| crystal | symmetry | system | theory | remark | result |
|---|---|---|---|---|---|
| Cd2Zn3HgS3Se3 | Cm | - | HSE06 | - | median energy of optical transitions 6.455 eV |
| Gd2ZrO5 | Cmcm | - | r²SCAN | - | electron band mass 0.59 mₑ |
| (001) silver tellurite surface | P2_1/c | 7.2 Å thick film | HSE12s | - | theoretical minimum direct energy gap 3.674 eV |
| Hf2SnS4Se2 | P3m1 | neutral Sn(Hf) defect (next to 3 S and 3 Se), vs. pure elements, 36 atoms/cell | GAM | doubtful: it includes the strain energy of another functional's geometry | E_f 2.88 eV |